First-principles data

We ran r²SCAN on HSE06 geometries on Zr on Al's site next to interstitial N in wurtzite AlN in P63mc (charge +1, spin 1/2, about C1 symmetry) and found that its integrated spin density summed over all Al sites is 0.06 electrons, its integrated spin density summed over all N sites is 0.95 electrons and its integrated spin density summed over all Zr sites is -0.01 electrons.